Calculated properties

aqueous complexation of [Zn(H2O)6]²⁺ by C10H8N2 yielding [Zn(C10H8N2)(H2O)4]²⁺ + 2 H2O, ligand, in any protonation state: 2,2′-bipyridine
functional: r2SCAN-D4/SMD//B3LYP-D4 with 12 explicit outer waters
remark: the same calculation in ωB97M-V/SMD missed its lab check; the method's mean absolute error on like measurements is 2.9 log units
log10 of the binding constant at 25 °C: 8.2

the aqueous equilibrium [La(H2O)9]³⁺ + C10H12N2O8⁴⁻ ⇌ [La(C10H12N2O8)(H2O)3]⁻ + 6 H2O, ligand, in any protonation state: ethylenediaminetetraacetate
functional: PBE0-D3(BJ)/SMD//B3LYP-D4 with no outer waters
remark: the same calculation in ωB97M-V/SMD missed its lab check; the method's mean absolute error on like measurements is 10.0 log units
log10 of the binding constant at 25 °C: 37.9

[V(H2O)6]³⁺(aq) + HPO4²⁻(aq) ⇌ [V(H2PO4)(OH)(H2O)4]⁺(aq) + H2O, ligand, in any protonation state: phosphate
functional: ωB97M-V/C-PCM//B3LYP-D4 with no outer waters
remark: the same calculation in ωB97M-V/SMD missed its lab check
log10 of the binding constant at 25 °C: 44.3

aqueous [Ce(C3H2O4)2(H2O)4]⁻ + C3H2O4²⁻ ⇌ [Ce(C3H2O4)3(H2O)2]³⁻ + 2 H2O, ligand, in any protonation state: malonate
functional: PBE0-D3(BJ)/SMD//B3LYP-D4 with no outer waters
remark: the same calculation in ωB97M-V/SMD missed its lab check; the method's mean absolute error on like measurements is 10.0 log units
log10 of the binding constant at 25 °C: 6.1

the aqueous equilibrium [VO(H2O)5]²⁺ + C2H6O7P2²⁻ ⇌ [VO(C2H6O7P2)(H2O)3] + 2 H2O, ligand, in any protonation state: 1-hydroxyethane-1,1-diphosphonate
functional: ωB97M-V/SMD//B3LYP-D4 with no outer waters
remark: this method missed its lab check; the method's mean absolute error on like measurements is 9.3 log units
log10 of the binding constant at 25 °C: 19.8
standard Gibbs energy of reaction at 25 °C: -112.9 kJ/mol

binding of F⁻ to [CeF4(H2O)3]⁻ in water to give [CeF5(H2O)]²⁻ and 2 H2O
functional: r2SCAN-D4/SMD//B3LYP-D4 with 12 explicit outer waters
remark: the same calculation in ωB97M-V/SMD missed its lab check; the method's mean absolute error on like measurements is 2.9 log units; Ce's f orbital was held fixed, which can move it by several kJ/mol
log10 of the binding constant at 25 °C: -2.8

conversion of aqueous [Ga(NO3)2(H2O)4]⁺ and NO3⁻ into dissolved [Ga(NO3)3(H2O)3] plus H2O, ligand, in any protonation state: nitrate
functional: LC-ωPBE-D3(BJ)/SMD//B3LYP-D4 with no outer waters
remark: the same calculation in ωB97M-V/SMD missed its lab check; the method's mean absolute error on like measurements is 10.4 log units
log10 of the binding constant at 25 °C: 0.8

the aqueous equilibrium [Cu(H2O)4]⁺ + C7H3NO4²⁻ ⇌ [Cu(C7H3NO4)(H2O)]⁻ + 3 H2O, ligand, in any protonation state: dipicolinate
functional: ωB97M-V/SMD//B3LYP-D4 with no outer waters
remark: this method missed its lab check; the method's mean absolute error on like measurements is 9.3 log units
log10 of the binding constant at 25 °C: 13.1
standard Gibbs energy of reaction at 25 °C: -75.1 kJ/mol

C3H2O4²⁻ coordination to aqueous [Cr(C3H2O4)(H2O)4]⁺ forming [Cr(C3H2O4)2(H2O)2]⁻ with loss of 2 H2O, ligand, in any protonation state: malonate
functional: PBE0-D3(BJ)/SMD//B3LYP-D4 with 12 explicit outer waters
remark: the same calculation in ωB97M-V/SMD missed its lab check; the method's mean absolute error on like measurements is 3.3 log units
log10 of the binding constant at 25 °C: 6.2

the aqueous equilibrium [Hg(C2H3O2)(H2O)3]⁺ + C2H3O2⁻ ⇌ [Hg(C2H3O2)2(H2O)2] + H2O, ligand, in any protonation state: acetate
functional: ωB97M-V/C-PCM//B3LYP-D4 with no outer waters
remark: the same calculation in ωB97M-V/SMD missed its lab check
log10 of the binding constant at 25 °C: 16.5

binding of C2O4²⁻ to [Pt(C2O4)(H2O)2] in water to give [Pt(C2O4)2]²⁻ and 2 H2O, ligand, in any protonation state: oxalate
functional: ωB97M-V/SMD//B3LYP-D4 with 12 explicit outer waters plus a DLPNO-CCSD(T) correction found without them
remark: the same calculation in ωB97M-V/SMD missed its lab check; the method's mean absolute error on like measurements is 2.3 log units
log10 of the binding constant at 25 °C: 5.6

[Ga(H2O)6]³⁺ + C6H6NO6³⁻ ⇌ [Ga(C6H6NO6)(H2O)2] + 4 H2O (aq), ligand, in any protonation state: nitrilotriacetate
functional: ωB97M-V/SMD//B3LYP-D4 with no outer waters
remark: this method missed its lab check; the method's mean absolute error on like measurements is 9.3 log units
log10 of the binding constant at 25 °C: 49.1
standard Gibbs energy of reaction at 25 °C: -280.4 kJ/mol